Computed values

compound; system; method; remark; lower bound on the uptake rate on W(110) relative to that on Si3N4 at 350 °C, as log10; upper bound of log_10(r_W(110)/r_Si3N4), r = uptake rate, at 350 °C
bare W(110) against amorphous Si3N4 having 4.3 NH2 and 4.3 NH sites per nm²; "initial uptake of HfCl4 after the inhibitor CF3COOH (100 Pa; a full layer wherever it stays), at 10 Pa precursor"; transition-state theory on r2SCAN+rVV10 (no better than guessing on published processes); "this method missed its lab check on sticking probabilities; first steps on ideal surfaces, not a film's selectivity; one patch of a glass that a learned potential made; the limits are for a further step that takes 1 s or no time; the slab has a lower form; this approach missed its lab check on selectivity; uptake on Si3N4 is rough; uptake on W(110) is rough"; 4.3; 7.9